Computed values

Formula & System & Functional & Remark & F-Si distance at the transition state (a bond that the reaction forms) [Å] & W-F distance at the transition state (a bond that the reaction breaks) [Å] & Lower bound on the transition state's imaginary frequency [cm-1] \\
\hline
β-Si3N4(0001) without adsorbates & reaction WF5* → WF4* + F* (further dissociation; following WF6 → WF5* + F*; the grafted W is bonded to three N of the surface), surface cell area 1.50 nm² & r²SCAN+rVV10 & the starting surface has a lower form & 4.14 & 2.11 & 168 \\